{"formula": "cubic Fe(110)/hexagonal MoSe₂(0001)", "xc": "r2SCAN+rVV10 with HSE06 band edges", "remark": "this method failed a lab check: a barrier's change between two metals on one substrate", "n-type Schottky barrier [eV]": 0.58, "p-type Schottky barrier [eV]": 0.82}
{"formula": "P63/m Si3N4(0001) on Cmcm AgCuS(001)", "xc": "r2SCAN+rVV10", "interface separation energy [J/m²]": 2.34, "d_min (film–substrate) [Å]": 1.93, "interfacial dipole shift [eV]": 1.22}
{"formula": "orthorhombic YGe(010) deposited on orthorhombic In₄Se₃(010)", "xc": "r2SCAN+rVV10", "remark": "this method failed a lab check: work of separation", "interface separation energy [J/m²]": 0.85}
{"formula": "TiN(001) deposited on Nb₂C(011̄1) (anti-CdI2 type)", "xc": "r2SCAN+rVV10", "work of interfacial separation per unit area [J/m²]": 3.01, "metal–substrate work of adhesion W_a (not exceeding 2σ_metal) [J/m²]": 3.01, "contact angle θ [°]": 46, "metal–substrate distance [Å]": 2.07}
{"formula": "β-Al1.5In0.25Ga0.25O3/β-Al1.25Ga0.75O3 on β-Al1.25Ga0.75O3(−201)", "xc": "a dielectric-dependent hybrid with spin–orbit coupling", "conduction band lineup (β-Al₁.₂₅Ga₀.₇₅O₃ measured from β-Al₁.₅In₀.₂₅Ga₀.₂₅O₃) [eV]": 0.102, "calculated band gap of β-Al₁.₅In₀.₂₅Ga₀.₂₅O₃ [eV]": 6.403, "calculated band gap of β-Al₁.₂₅Ga₀.₇₅O₃ [eV]": 6.704}
{"formula": "PbZrO3/Ba0.5Ca0.5HfO3 on PbZrO3(001)", "xc": "a dielectric-dependent hybrid with spin–orbit coupling", "valence band lineup (PbZrO₃ measured from Ba₀.₅Ca₀.₅HfO₃) [eV]": 1.190, "calculated band gap of PbZrO₃ [eV]": 3.495, "calculated band gap of Ba₀.₅Ca₀.₅HfO₃ [eV]": 6.079}
{"formula": "Nb(110) on LaOBr(001) (matlockite structure)", "xc": "r2SCAN+rVV10", "remark": "this method failed a lab check: a work of adhesion's change between two substrates", "work of interfacial separation per unit area [J/m²]": 0.57, "metal–substrate work of adhesion W_a (not exceeding 2σ_metal) [J/m²]": 0.57, "contact angle θ [°]": 140}
{"formula": "bixbyite Lu₂O₃(110) deposited on cubic CsBr(110)", "xc": "r2SCAN+rVV10", "interface separation energy [J/m²]": 0.51, "d_min (film–substrate) [Å]": 2.89, "interfacial dipole shift [eV]": 0.40}